DFT results

Compound, Space group, System, Functional, Result
ordered CuAl0.5Ga0.5O2, "Imm2, No. 44", -, DFT (PBEsol), formation energy -1.7 eV per atom
Mg4O7Zn3, "Imm2, No. 44", -, rigid-ion Morse (force field), "isotropic shear modulus μ (Hill approximation) 105.8 GPa; E_VRH 264.6 GPa; νH 0.251; polycrystalline longitudinal sound velocity 7.852 km s⁻¹; speed of sound (shear waves, polycrystal) 4.529 km s⁻¹; ΘD (elastic) 711.3 K"
alpha-Zr, -, -, WC, lowest Γ-point phonon frequency excluding acoustic modes (imaginary reported as negative) 67.00 cm^-1
Co9Cu5, "P3m1, No. 156", -1.6% biaxial strain parallel to (0001), DFT (PBEsol), lattice strain perpendicular to the (0001) planes 1.033 %